r2SCAN predicts that hexagonal chromium aluminum boride (Cr2AlB6) (space group P6/mmm) has an atomic volume of 8 Å^3/atom.
r2SCAN+rVV10 predicts that monoclinic strontium iron iridium silicide (Sr4Fe3IrSi4) (space group Pm) has a Drude plasma energy ħΩ_p of 1.24 eV, a Fermi-surface rms average of vF of 1.91 ×10⁵ m/s, a bulk resistivity × electron mean free path of 66.8 ×10⁻¹⁶ Ω m², a smallest intraband plasma frequency of 0.88 eV, a maximum plasma frequency of 1.53 eV and a figure of merit ρλ along the optimal transport axis of 44.9 ×10⁻¹⁶ Ω m².
r2SCAN gives orthorhombic intermetallic VCoNiRh (space group Pmmm) a calculated band-gap energy of 0.0 eV.
r2SCAN predicts that Ce6Mg23Sb (space group Fm-3m) has an ε″ (interband, 3 eV) of 11 and an ε″ (interband, 5 eV) of 2.9.